Computed values

| compound | system | functional | remark | result |
|---|---|---|---|---|
| InGaZnO4 in the amorphous state | Ga atom (bonded to 6 O; to 5 O without the defect; 2.66 Å from the defect) at interstitial H (charge -1; as a hydroxyl; nearest metals Ga at 2.2 Å, Ga at 2.5 Å, Ga at 2.7 Å, Zn at 2.8 Å and In at 3.0 Å) | HSE06 on r²SCAN geometries | such values missed their lab check; a learned potential made the glass; metals trap two of the electrons, and in HSE06 such forms are almost never as stable as charge +1; includes a lasting rearrangement of the glass | NQCC C_Q for Ga-71 -20.1 MHz |
| amorphous Ga2O3 | Ga atom (bonded to 4 O at 1.79 to 1.91 Å), defect-free, quenched sample 1 | DFT (r2SCAN) | such values missed their lab check; a learned potential made the glass | NQCC C_Q for Ga-71 21.2 MHz; ηQ 0.64 |
| a-InGaO (In:Ga = 1:2) | Ga atom (bonded to 6 O; to 5 O without the defect; 3.92 Å from the defect) at interstitial H (charge -1; as a hydroxyl; nearest metals Ga at 2.5 Å, In at 2.6 Å, Ga at 2.7 Å, In at 2.7 Å and In at 3.5 Å) | LAK on r²SCAN geometries | such values missed their lab check; a learned potential made the glass; metals trap two of the electrons, and in HSE06 such forms are almost never as stable as charge +1; includes a lasting rearrangement of the glass | NQCC C_Q for Ga-71 16.6 MHz |
| amorphous 5:1:6 indium-gallium-zinc oxide | Ga atom (bonded to 5 O at 1.81 to 2.09 Å), quenched, defect-free, sample ID 4 | LAK on r²SCAN geometries | such values missed their lab check; a learned potential made the glass | NQCC C_Q for Ga-71 10.6 MHz |
| a-GaZnO (Ga:Zn = 5:1) | Ga atom (bonded to 4 O; 3.83 Å from the defect) at an O vacancy (charge 0; the missing O was bonded to 3 Ga; nearest metals Ga at 1.6 Å, Ga at 1.6 Å, Ga at 2.3 Å, Ga at 3.3 Å and Ga at 3.7 Å) | HSE06 on r²SCAN geometries | such values missed their lab check; a learned potential made the glass | NQCC C_Q for Ga-71 -15.9 MHz |
| a-InGaO (In:Ga = 1:5) | Ga atom (bonded to 5 O; 3.82 Å from the defect) at interstitial H (charge -1; as H on metal; nearest metals Ga at 1.6 Å, Ga at 2.6 Å, Ga at 3.1 Å, Ga at 3.2 Å and Ga at 3.3 Å) | DFT (r2SCAN) | such values missed their lab check; a learned potential made the glass; usually not the lowest form at this charge | NQCC C_Q for Ga-71 11.9 MHz; ηQ 0.46 |
| amorphous In-Ga-Zn oxide (In:Ga:Zn = 1:3:2) | Ga atom (with a share of the trapped electrons; neighbours O at 1.87, 1.90 and 1.91 Å; nearest metal Ga at 2.49 Å; 4.19 Å from the defect) at interstitial H (charge -1; as a hydroxyl; nearest metals Zn at 2.3 Å, Ga at 2.4 Å, Ga at 2.4 Å, In at 2.8 Å and In at 3.2 Å) | DFT (r2SCAN) | such values missed their lab check; a learned potential made the glass; metals trap two of the electrons, and in HSE06 such forms are almost never as stable as charge +1; includes a lasting rearrangement of the glass | NQCC C_Q for Ga-71 -20.4 MHz; ηQ 0.52 |
| amorphous 2:1:2 indium-gallium-zinc oxide | Ga atom (bonded to 4 O; 3.62 Å from the defect) at an O vacancy (charge 0; the missing O was bonded to 1 In and 3 Zn; nearest metals Zn at 1.5 Å, Zn at 1.6 Å, In at 2.0 Å, Zn at 3.1 Å and Ga at 3.6 Å) | DFT (r2SCAN) | such values missed their lab check; a learned potential made the glass | NQCC C_Q for Ga-71 -11.5 MHz; ηQ 0.54 |
| amorphous In-Ga-Zn oxide (In:Ga:Zn = 2:2:1) | Ga atom (bonded to 5 O; 3.58 Å from the defect) at interstitial H (charge -1; as a hydroxyl; nearest metals Ga at 2.4 Å, In at 2.6 Å, In at 2.7 Å, In at 3.2 Å and In at 3.2 Å) | HSE06 on r²SCAN geometries | such values missed their lab check; a learned potential made the glass; metals trap two of the electrons, and in HSE06 such forms are almost never as stable as charge +1; includes a lasting rearrangement of the glass | NQCC C_Q for Ga-71 8.4 MHz |
| amorphous 1:2:1 indium-gallium-zinc oxide | Ga atom (bonded to 5 O at 1.89 to 2.03 Å), quenched, defect-free, sample ID 2 | LAK on r²SCAN geometries | such values missed their lab check; a learned potential made the glass | NQCC C_Q for Ga-71 -18.6 MHz |
| amorphous Ga-Zn oxide (Ga:Zn = 2:1) | Ga atom (bonded to 4 O; 3.70 Å from the defect) at an O vacancy holding one H (charge -1; as H on metal; the missing O was bonded to 2 Ga and 1 Zn; nearest metals Ga at 1.3 Å, Ga at 2.0 Å, Zn at 2.1 Å, Ga at 3.1 Å and Ga at 3.3 Å) | HSE06 on r²SCAN geometries | such values missed their lab check; a learned potential made the glass; metals trap two of the electrons, and in HSE06 such forms are almost never as stable as charge +1; the sign means little, as η is near 1 | NQCC C_Q for Ga-71 22.6 MHz |
| a-GaZnO (Ga:Zn = 1:1) | Ga atom (bonded to 4 O; 3.38 Å from the defect) at an O vacancy (charge +2; the missing O was bonded to 2 Ga and 1 Zn; nearest metals Ga at 1.9 Å, Ga at 2.0 Å, Zn at 2.2 Å, Zn at 3.1 Å and Ga at 3.2 Å) | DFT (r2SCAN) | such values missed their lab check; a learned potential made the glass; the sign means little, as η is near 1 | NQCC C_Q for Ga-71 -14.5 MHz; ηQ 0.92 |